Computed values

Q: What does r²SCAN give for RuSi$_{37}$ (R3)?
A: The bulk modulus is 98 GPa.

Q: What does r²SCAN+rVV10 give for BPSe$_2$S$_2$ (P-4)?
A: The bulk modulus is 41 GPa.

Q: What does r²SCAN give for Mg$_3$Al$_2$O$_6$ (C2/m)?
A: The bulk modulus is 167 GPa.

Task: estimate the r²SCAN result for ZrGa$_2$ (I4$_1$/amd).
Answer: bulk modulus 108 GPa

Q: What does r²SCAN give for ScB$_6$S$_4$ (R-3)?
A: The bulk modulus is 109 GPa.